Calculated properties

InGaS2 in No. 15 by WC -> Hill-averaged shear modulus G_H 11.85 GPa, isotropic Young's modulus in the Voigt–Reuss–Hill (VRH) scheme 30.68 GPa, Poisson's ratio (Hill) 0.295, polycrystalline longitudinal elastic wave velocity v_l 3.015 km/s, polycrystalline transverse sound velocity 1.626 km/s
CrMn3Te8 in No. 166, 2D sheet, 2-layer-thick film by rVV10 -> average nearest-neighbour interatomic distance 2.706 Å, distance between the outermost atomic planes 9.720 Å, avg. interlayer spacing 6.525 Å
VCoNi2Si5 in Imm2, (010) surface, 7.6 Å film by HISS -> calculated band gap E_g 0.00 eV
Fr2RuF6 in P-3m1, neutral Fr vacancy, 27-atom cell by GGA-PBEsol (remark: doubtful: the cell isn't fully relaxed) -> DOS within ~0.4 eV of E_F 0.478 states/eV per atom, degree of spin polarisation around E_F -99.95 %, cell spin magnetic moment 7 Bohr magnetons, largest local spin magnetic moment μ_spin 1.415 Bohr magnetons